Calculated properties

H-terminated Si(100)-(2×1) with one H per dimer atom, reaction Si-H* + BCl3 → Si-BCl2* + HCl (ligand exchange on a hydrogen-ended surface), slab model with a 1.18 nm² lateral cell by transition-state theory on r2SCAN+rVV10 (remark: not checked against measurements) -> log10(rate/s⁻¹) per free site from the gas at 1 Torr, 100 °C -14.3, log10(rate/s⁻¹) per free site from the gas at 1 Torr, 200 °C -10.9, log10(rate/s⁻¹) per free site from the gas at 1 Torr, 300 °C -8.6, log10(rate/s⁻¹) per free site from the gas at 1 Torr, 400 °C -7.0, log10[k(100 °C)/s⁻¹], starting from the adsorbed state -6.6, log10[k(200 °C)/s⁻¹], starting from the adsorbed state -2.6
F-covered α-cristobalite SiO2(101), 4.9 F per nm², etch step (*O)SiF3 + H(g) → *O• + SiHF3(g) (H• breaking the last Si-O back bond, from the Si side; once the site has reacted with 2 HF), periodic surface cell, 1.63 nm² in area by transition-state theory on rev-vdW-DF2//r2SCAN+rVV10 (remark: r2SCAN+rVV10 missed its lab check on barriers; semilocal DFT tends to lower or remove radicals' barriers) -> log10(rate/s⁻¹) per free site, from the gas at 1 Torr and 25 °C -23.7, log10(rate/s⁻¹) per free site, from the gas at 1 Torr and 250 °C -11.4, log10(rate/s⁻¹) per free site, from the gas at 1 Torr and 600 °C -4.9
H-covered Si(001)-2×1, reaction PH3(g) + H* → PH2* + H2(g) (exchange with a surface group; the two bonds swap partners) at a surface Ge atom next to Si, slab model with a 2.36 nm² lateral cell by transition-state theory on RPBE//r2SCAN+rVV10 (remark: not checked against measurements) -> log10(rate/s⁻¹) per free site from the gas at 1 Torr, 400 °C -13.5, log10(rate/s⁻¹) per free site from the gas at 1 Torr, 600 °C -9.6, log10(rate/s⁻¹) per free site from the gas at 1 Torr, 800 °C -7.1, log10(rate/s⁻¹) per free site from the gas at 1 Torr, 1000 °C -5.4